DFT results

Mn2P5O15 [P2/c, no. 13] by hybrid DFT (HSE06) -> sizes of the largest moments within atomic spheres (Mn) 3.78 μB
Ag2NiVSe4 [P-42m] by hybrid DFT (HSE06) -> sizes of the largest moments within atomic spheres (Ni) 1.08 μB, sizes of the largest moments within atomic spheres (V) 0.92 μB
monoclinic Na3FeF6 by hybrid DFT (HSE06) -> sizes of the largest moments within atomic spheres (Fe) 4.12 μB
Co2CrTi3(PO4)6 [R3, no. 146] by hybrid DFT (HSE06) -> sizes of the largest moments within atomic spheres (Co) 2.70 μB, sizes of the largest moments within atomic spheres (Cr) 2.42 μB, sizes of the largest moments within atomic spheres (Ti) 0.69 μB
Cu3Ga2(SeO3)6 [P21/c] by hybrid DFT (HSE06) -> sizes of the largest moments within atomic spheres (Cu) 0.77 μB, sizes of the largest moments within atomic spheres (O) 0.11 μB
Mn(PO4)F [P-1, no. 2] by hybrid DFT (HSE06) -> sizes of the largest moments within atomic spheres (Mn) 2.58 μB
Li4Co5SnO12 [C2/m, no. 12] by hybrid DFT (HSE06) -> sizes of the largest moments within atomic spheres (Co) 1.07 μB
Fr2NiCl5 [P4/mmm] by hybrid DFT (HSE06) -> sizes of the largest moments within atomic spheres (Ni) 1.04 μB